compound  space group  system  method  remark  result
tetragonal PtMn2Ni2  P4/m  1 + 1 superlattice  DFT (PBEsol)  doubtful: two programs disagree under PBEsol  refractive index at 589 nm 3.253
orthorhombic IrGe  Pnma  -  MVS  doubtful  refractive index at 589 nm 3.287
tetragonal BaAu2Al2  P4/nmm  -  OFR2  doubtful  refractive index at 589 nm 1.897
tetragonal Y2BiO2  I4/mmm  -  DFT (PBEsol)  doubtful  refractive index at 589 nm 1.609; extinction coefficient at 589 nm 0.217
tetragonal SrCdBiH  P4/nmm  -  DFT (r2SCAN)  doubtful  refractive index at 589 nm 4.664
quaternary Heusler MnFeCoGa  F-43m  1 + 1 superlattice  DFT (PBEsol)  doubtful: two programs disagree under PBEsol  refractive index at 589 nm 4.176; extinction coefficient at 589 nm 4.232; extinction coefficient at 193 nm 1.615
orthorhombic CdHgSn2Se2  Pccm  1 + 1 superlattice  DFT (PBEsol)  doubtful  refractive index at 589 nm 4.051